PbCd₂STe₂(112̄0) in P3m1, No. 156, t_film = 7.0 Å
functional: HSE06
ionization energy: 5.48 eV

Hf2Co6B, (111) film, about 9 Å thick (on the ordered crystal's own axes), with Ir for the outermost Co
functional: HSE06
remark: doubtful
work function: 5.31 eV